DFT results

Q: What does r²SCAN+D3(BJ) give for cubic Xe (Fm-3m) (at a pressure of 4 GPa)?
A: The reciprocal of the direction-averaged inverse hole effective mass is 0.817 m_e, the G_Hill is 10.37 GPa, the VRH Young's modulus is 27.11 GPa, the c11 is 31.09 GPa and the c12 is 19.67 GPa.

Task: estimate the r2SCAN result for Sn2TiPbO6 (P4mm).
Answer: reciprocal of the direction-averaged inverse hole effective mass 0.561 m_e

Q: What does SCAN give for monoclinic ordered Si0.5Ge0.5O2 (P21/c)?
A: The reciprocal of the direction-averaged inverse hole effective mass is 1.285 m_e.

Task: estimate the r2SCAN result for monoclinic ordered Cs2Na0.5Li0.5BP2 (Cm).
Answer: reciprocal of the direction-averaged inverse hole effective mass 1.372 m_e and median optical transition energy 4.618 eV

Task: estimate the r²SCAN+D3(BJ) result for cubic Sr2NH (Fd-3m).
Answer: reciprocal of the direction-averaged inverse hole effective mass 4.643 m_e

Task: estimate the rVV10 result for monoclinic C16H6Cl2N4 (P21/c) (at a pressure of 2 GPa).
Answer: reciprocal of the direction-averaged inverse hole effective mass 2.115 m_e

Q: What does r2SCAN give for Ca3Ti2O7 (Imm2)?
A: The reciprocal of the direction-averaged inverse hole effective mass is 1.335 m_e.

Q: What does r2SCAN give for BiS2 (C2/m) (at 1 GPa)?
A: The reciprocal of the direction-averaged inverse hole effective mass is 0.324 m_e.

Q: What does r2SCAN give for Cd5Se4Te (R3m)?
A: The reciprocal of the direction-averaged inverse hole effective mass is 0.276 m_e.

Q: What does r2SCAN give for orthorhombic NiSeO3 (Pnma) (biaxially strained by -4.5% in the (001) plane, cell otherwise fixed) (remark: not the ground state; doubtful)?
A: The reciprocal of the direction-averaged inverse hole effective mass is 1.982 m_e.

Q: What does HSE06 give for cubic CsTaCl6 (F-43m) (remark: doubtful)?
A: The reciprocal of the direction-averaged inverse hole effective mass is 2.880 m_e.

Q: What does r²SCAN+D3(BJ) give for monoclinic SiH3F (P21/c) (remark: doubtful)?
A: The reciprocal of the direction-averaged inverse hole effective mass is 2.429 m_e.

Q: What does MS2 give for WMo3S2Te6 (Imm2) (+1.5% biaxial strain in the (010) plane, other dimensions held)?
A: The reciprocal of the direction-averaged inverse hole effective mass is 1.315 m_e.

Task: estimate the optB86b-vdW result for monoclinic BeCd2SSe2 (Cm).
Answer: reciprocal of the direction-averaged inverse hole effective mass 0.300 m_e

Task: estimate the r2SCAN result for rock-salt BaO (+1.5% [001]/[110] shear strain) (remark: doubtful).
Answer: reciprocal of the direction-averaged inverse hole effective mass 1.014 m_e

Task: estimate the LDA result for TlKS (Pnma) (remark: doubtful: it relaxed to a cell whose proportions differ from the given one's by over 8%).
Answer: reciprocal of the direction-averaged inverse hole effective mass 1.222 m_e